{"compound": "an isolated pair of neutral O and Ru atoms", "system": "lowest electronic state found, the interaction energy over the bare nuclei's repulsion", "method": "scalar-relativistic r2SCAN", "remark": "not checked against measurements", "screening function (0.45 Å apart)": 0.0849, "screening function (0.5 Å apart)": 0.0699, "screening function (0.6 Å apart)": 0.0457, "screening function (0.7 Å apart)": 0.0287, "screening function (0.8 Å apart)": 0.0178, "screening function (0.9 Å apart)": 0.0109}
{"compound": "neutral Si atom interacting with a neutral Ar atom in vacuum", "system": "Φ = V/V_C, with V_C the bare-nucleus Coulomb repulsion, lowest electronic state found", "method": "scalar-relativistic r2SCAN", "remark": "not checked against measurements", "screening function (0.15 Å apart)": 0.377, "screening function (0.2 Å apart)": 0.290, "screening function (0.25 Å apart)": 0.228, "screening function (0.3 Å apart)": 0.186, "screening function (0.35 Å apart)": 0.157, "screening function (0.4 Å apart)": 0.131}
{"compound": "neutral O atom interacting with a neutral Ta atom in vacuum", "system": "Φ = V/V_C, with V_C the bare-nucleus Coulomb repulsion, lowest electronic state found", "method": "scalar-relativistic r2SCAN", "remark": "not checked against measurements", "screening function (0.5 Å apart)": 0.0508, "screening function (0.6 Å apart)": 0.0332, "screening function (0.7 Å apart)": 0.0214}
{"compound": "neutral Ru atom interacting with a neutral W atom in vacuum", "system": "Φ = V/V_C, with V_C the bare-nucleus Coulomb repulsion, lowest electronic state found", "method": "scalar-relativistic r2SCAN", "remark": "not checked against measurements", "screening function (0.35 Å apart)": 0.0807, "screening function (0.4 Å apart)": 0.0631, "screening function (0.45 Å apart)": 0.0494, "screening function (0.5 Å apart)": 0.0386, "screening function (0.6 Å apart)": 0.0246, "screening function (0.7 Å apart)": 0.0164}